First-principles data

Within PBE0-D3(BJ)/SMD//B3LYP-D4, the aqueous cleavage of the Si-O bond of Si(OSiH3)F2-OSiH3 (a cluster model of SiO2) by HF with H3O⁺ (3 further explicit waters, etchant at 1 mol/L, its parts already together, associative path) (remark: this method missed its lab check) is found to have an overall free-energy barrier ΔG‡ (25 °C, largest climb from the reactants or any earlier minimum) of 55.6 kJ/mol and a lg(k/s⁻¹) per bond from Eyring theory at 25 °C and c(preassociated etchant) = 1 mol/L of 3.1.
Within HSE06 ΔSCF on r2SCAN+rVV10 geometries, an F atom (bonded to C of the surface; accepting an H bond from O) of reacted F2 (split into F (on Si) and CH3F (with CH3 from the slab, with no bond to the surface)) on low-cristobalite SiO2 (101) facet carrying trimethylsilyloxy groups at 2.4/nm² and OH at 2.4/nm² (0.61 nm⁻² coverage) (remark: not checked against measurements; one of several forms of this termination; other products may be lower) is found to have a F 1s CLS vs. F-bonded F in gas-phase F2 of -5.13 eV.
Within r²SCAN, oxygen vacancy with incorporated chlorine near the interface of amorphous SiO2 on amorphous InGaZnO4, model 2 (z = 2.3 Å into amorphous InGaZnO4, with z = 0 at interface 1) (remark: one site in one model; shallow levels aren't counted) is found to have a lowest-formation-energy charge state across the whole amorphous InGaZnO4 band gap of 1 e.
Within r2SCAN+rVV10//rev-vdW-DF2, an adlayer of NH on Al-terminated Al3Ta(110) (1.4 nm² cell) (remark: not checked against measurements) is found to have an integral formation energy per adsorbate at 0.7 nm⁻², NH3(g)/H2(g) references of -0.91 eV, an integral formation energy per adsorbate at 2.2 nm⁻², NH3(g)/H2(g) references of -0.92 eV and an integral formation energy per adsorbate at 4.3 nm⁻², NH3(g)/H2(g) references of -0.81 eV.
An In atom (bonded to 5 O; 3.91 Å from the defect) at an O vacancy (charge +2; the missing O was bonded to 3 In; nearest metals In at 2.3 Å, In at 2.5 Å, In at 2.7 Å, Ga at 3.2 Å and Ga at 3.6 Å) in amorphous InGaZnO4 of low density (4.75 g/cm³) was studied in r²SCAN (remark: not checked against measurements; a learned potential made the glass; without the cell's charged background, about 0.2 eV higher per unit of positive charge; with the core hole its sign may differ), where its initial-state In 1s core-level binding energy shift relative to the In average in the defect-free film equals 0.86 eV and its In 1s binding energy shift in the initial-state approximation, relative to the same atom without the defect equals 0.78 eV.
Interstitial aluminum in AlHf (#63) (interstitial void site, not a split interstitial, lowest-energy configuration found) was studied in RPBE + dilute-defect thermodynamics (remark: not checked against measurements), where its apparent defect formation energy at 300 °C, stoichiometric composition equals 3.05 eV, its Arrhenius formation energy at 300 °C in Al-rich material (0.2 at.% excess Al) equals 2.46 eV and its Arrhenius formation energy at 300 °C in Hf-rich material (0.2 at.% excess Hf) equals 3.65 eV.
Within a collision-limit estimate on PBE0-D3(BJ), the gas-phase reaction [Nb(NH2)5]2 → 2 Nb(NH2)5 (remark: not checked against measurements) is found to have a log10 k_∞ (s⁻¹), upper bound, 200 °C of 8.9, a log10 k_∞ (s⁻¹), upper bound, 300 °C of 11.1 and a log10 k_∞ (s⁻¹), upper bound, 400 °C of 12.7.
Within CCSD(T)//ωB97X-D3(BJ), F-atom loss on electron ionization of gaseous BFBr2 (products: BBr2⁺ + F + 2 e⁻) (remark: not checked against measurements) is found to have a thermodynamic threshold (T = 0 K) of 14.12 eV.